First-principles data

a Si vacancy near the interface of SiO2 on Si(001) (model 3) (4.9 Å into the Si from interface 1, at a site bonded to 4 Si) was studied in HSE06 (remark: one site in one model; a nearby site is lower; a lower state of another sort isn't counted; a broken-symmetry spin state; this method missed its lab check), where its 0/-1 CTL referenced to the VBM of amorphous SiO2 equals 4.08 eV and its E_C − E_t (0/-1, a-SiO2) equals 3.40 eV.
Within HSE06, H interstitial near the interface of SiO2 and Si0.75Ge0.25(001) strained to Si (1.0 Å into the amorphous SiO2 from interface 2, bonded to 1 O at charge +1, bonded to 1 Si at charge -1) (remark: one site in one model; a metastable level; its rebonding leaves an atom further out short of a bond; this method missed its lab check) is found to have a 0/-1 CTL referenced to the VBM of amorphous SiO2 of 4.98 eV and an E_C − E_t (0/-1, a-SiO2) of 2.49 eV.
Mg on Hf's site near the interface of monoclinic HfO2(001) on amorphous SiO2 (1.2 Å into the monoclinic HfO2 from interface 2, at a site bonded to 7 O) was studied in HSE06 (remark: one site in one model; involves a charge at which the stack's own anions bond to each other; this method missed its lab check), where its 0/-1 CTL referenced to the VBM of amorphous SiO2 equals 2.34 eV and its E_C − E_t (0/-1, a-SiO2) equals 5.13 eV.